* tetragonal GaTiTaO6 [P4_2nm, tetragonal]: r2SCAN shifted to the HSE06 gap direct absorption onset at α = 1 μm⁻¹ 4.35 eV, theoretical E_onset − E_g 0.84 eV, direct absorption onset at α = 10 μm⁻¹ 4.66 eV, 589 nm absorption coefficient due to k-conserving transitions 0.00 per μm, photovoltaic efficiency limit of a 0.5 μm film from direct optical transitions 0.0 %